{"compound": "potassium gold phosphide (K2AuP)", "space_group": "Cmcm", "system": "Se-on-P substitution (SeP), site fraction 1/8", "method": "DFT-r2SCAN", "a [Å]": 9.747, "b [Å]": 7.512, "c-axis lattice parameter [Å]": 6.138, "⟨d⟩ from the doped site to its 2 NNs [Å]": 2.733, "ΔV_atom/V_atom [%]": 0.131}
{"compound": "intermetallic MgTi2Mo", "space_group": "P4/mmm", "method": "DFT-r2SCAN", "mean atomic volume [Å3/atom]": 18}
{"compound": "AuIn2La3MgPt2", "space_group": "Amm2", "system": "Ag-on-In substitution (AgIn), site fraction 1/8", "method": "DFT-r2SCAN", "density of states within about 0.4 eV of the Fermi energy [states/eV per atom]": 0.605}
{"compound": "indium aluminum antimonide (InAl9Sb10)", "space_group": "P1", "system": "Ti-on-Al substitution (TiAl) (site 9 of 9), site fraction 1/18", "method": "rVV10", "remark": "doubtful: it includes the strain energy of another functional's geometry", "substitution energy E_sub [eV]": 1.1}
{"compound": "Nb5Pt4Cu", "space_group": "P4/mmm", "method": "MS-B86bl", "density of states within about 0.4 eV of the Fermi energy [states/eV per atom]": 0.703}
{"compound": "intermetallic Pt7Ag5", "space_group": "P2/m", "system": "(100) face, 11.9-Å-thick slab", "method": "DFT-PBEsol", "work function Φ [eV]": 5.3}
{"compound": "BiF2Cl", "space_group": "Cmcm", "method": "optB86b-vdW", "calculated E_g^dir [eV]": 3.460}
{"compound": "titanium telluride (Ti2Te3)", "space_group": "R-3", "system": "I-on-Te substitution (ITe), site fraction 1/18", "method": "vdW-DF3-opt2", "density of states within about 0.4 eV of the Fermi energy [states/eV per atom]": 0.834}
{"compound": "intermetallic LaCo2", "space_group": "P6/mmm", "system": "Lu-on-La substitution (LuLa), site fraction 1/8", "method": "DFT-PBEsol", "substitution energy E_sub [eV]": -0.3}
{"compound": "BaPbSrCaTe4", "space_group": "P2/m", "method": "DFT-PBEsol", "calculated electronic band gap [eV]": 1.7}
{"compound": "SrIrGe2", "space_group": "C2/c", "system": "Ca substituting for Sr, 1 in 8", "method": "r2SCAN+SOC", "remark": "doubtful: it includes the strain energy of another functional's geometry", "substitution energy E_sub [eV]": 0.1}
{"compound": "intermetallic TiNi2Ga", "space_group": "P4/mmm", "system": "(110) face, 6.4-Å-thick slab", "method": "DFT (LDA)", "remark": "doubtful: it includes the strain energy of another functional's geometry", "surface formation energy [J/m2]": 1.8}
{"compound": "copper hafnium phosphide (Cu2HfP2)", "space_group": "P-3m1", "method": "DFT-PBEsol", "calculated electronic band gap [eV]": 0.0}
{"compound": "gold antimonide (Au3Sb2)", "space_group": "P2_1/c", "system": "neutral vacant Sb site (VSb), calculated in a cell of 30 atoms", "method": "DFT-PBEsol", "density of states within about 0.4 eV of the Fermi energy [states/eV per atom]": 0.396}
{"compound": "lanthanum hafnium oxide (La2Hf3O9)", "space_group": "I23", "system": "neutral vacant Hf site (VHf), 28 atoms per supercell, pure elements as reference", "method": "DFT-HSE06", "formation energy [eV]": 15.7}
{"compound": "beryllium zinc sulfide (BeZnS2)", "space_group": "Pmn2_1", "system": "(010) face, 14.5-Å-thick slab", "method": "DFT-PBEsol", "calculated E_g^dir [eV]": 2.853}
{"compound": "Co2Ge3O8", "space_group": "C2/m", "system": "(100) face, 9.5-Å-thick slab", "method": "DFT-r2SCAN", "remark": "doubtful: the cells may be in different spin or electronic states, so their differences needn't come from the stated change", "E_vac − E_CBM [eV]": 3.9}
{"compound": "lanthanum niobium oxide (La5Nb2O12)", "space_group": "C2/m", "method": "DFT-HSE06", "density of states within about 0.4 eV of the Fermi energy [states/eV per atom]": 0.080}
{"compound": "Ge5Si", "space_group": "P2_1", "system": "N-on-Ge substitution (NGe) (site 2 of 5), site fraction 1/20", "method": "DFT-HSE06", "calculated widest gap in the density of states around E_F [eV]": 0.513, "calculated E_gap (HOMO-LUMO) [eV]": 0.000}
{"compound": "Br2Cl3Tl5", "space_group": "C2/m", "system": "(010) face, 8.8-Å-thick slab", "method": "DFT-HSE06", "calculated electronic band gap [eV]": 3.8}
{"compound": "intermetallic Ca2MgGa3Al4", "space_group": "P-4m2", "system": "neutral Mg antisite on the Ca site (MgCa), calculated in a cell of 30 atoms", "method": "MS0", "density of states within about 0.4 eV of the Fermi energy [states/eV per atom]": 0.279}
{"compound": "PbO (lead(II) oxide)", "space_group": "P2_12_12_1", "system": "In-on-Pb substitution (InPb) (site 2 of 2), site fraction 1/16", "method": "DFT-r2SCAN", "total spin moment per cell [Bohr magnetons]": 1, "maximum local spin moment [Bohr magnetons]": 0.118}
{"compound": "intermetallic Ca4Pt3", "space_group": "R-3m", "system": "(10-11) face, 4.1-Å-thick slab", "method": "DFT-HSE06", "remark": "doubtful: it includes the strain energy of another functional's geometry", "surface formation energy [J/m2]": 0.7}
{"compound": "intermetallic ZrNi2Al5", "space_group": "I4/mmm", "method": "optB86b-vdW", "density of states within about 0.4 eV of the Fermi energy [states/eV per atom]": 0.314}
{"compound": "magnesium palladium antimonide (Mg2Pd3Sb)", "space_group": "P-3m1", "method": "DFT-HSE06", "calculated electronic band gap [eV]": 0.0}
{"compound": "MgY2ScC", "space_group": "P4/mmm", "system": "neutral Mg vacancy, 40-atom cell, from the pure elements", "method": "WC", "remark": "doubtful: it includes the strain energy of another functional's geometry", "formation energy [eV]": 1.7}
{"compound": "sodium neptunium oxide (Na4NpO5)", "space_group": "I4/m", "system": "neutral vacant O site (VO) (6-fold site), 30 atoms per supercell, pure elements as reference", "method": "DFT-PBEsol", "formation energy [eV]": 5.0}
{"compound": "Nb2IrSi2", "space_group": "C2/m", "system": "Bi substituting for Si (next to 1 Ir, 7 Nb and 1 Si), 1 in 12", "method": "vdW-DF-C09", "remark": "doubtful: it includes the strain energy of another functional's geometry", "substitution energy E_sub [eV]": 3.1}
{"compound": "hafnium niobium sulfide (Hf4NbS10)", "space_group": "C2/m", "system": "Cl-on-S substitution (ClS) (site 3 of 5), site fraction 1/30", "method": "DFT (LDA)", "remark": "doubtful: the cells may differ in a second way, such as a distortion that only some of them made, so their differences needn't come from the stated change", "density of states within about 0.4 eV of the Fermi energy [states/eV per atom]": 0.232}
{"compound": "AsIn3P2", "space_group": "P6_3mc", "method": "PET-OMat-S (machine-learned potential)", "remark": "without LO-TO splitting", "highest Γ-point phonon frequency [cm-1]": 309}
{"compound": "Ag2AsS3", "space_group": "Imm2", "system": "(010) surface, 5.7 Å film", "method": "r2SCAN+D3(BJ)-ATM", "calculated electronic band gap [eV]": 0.0}
{"compound": "titanium nickel silicide (TiNiSi)", "space_group": "P-62m", "system": "(10-10) face, 15.7-Å-thick slab", "method": "DFT-r2SCAN", "density of states within about 0.2 eV of the Fermi energy [states/eV per atom]": 0.680}